1. monoclinic Y$_{2}$ZnSn(1 0 0) surface [P2$_{1}$/m, No. 11], film 11.2 angstroms in thickness: LDA (remark: doubtful: it includes the strain energy of another functional's geometry) E$_{surf}$ 1.3 J/m²
2. tetragonal Ga$_{5}$As$_{4}$Sb(1 0 0) surface [I$\bar{4}$m2, No. 119], film 6.1 angstroms in thickness: r2SCAN E$_{surf}$ 0.7 J/m²
3. tetragonal TaMo(1 1 0) surface [I4/mmm, No. 139], film 8.0 angstroms in thickness: CHGNet 0.3.0 (machine-learned potential) E$_{surf}$ 2.3 J/m²
4. cubic Mn$_{2}$CoSn(1 1 0) surface [F$\bar{4}$3m, No. 216], film 8.4 angstroms in thickness: optPBE-vdW (remark: doubtful: it includes the strain energy of another functional's geometry) E$_{surf}$ 1.4 J/m²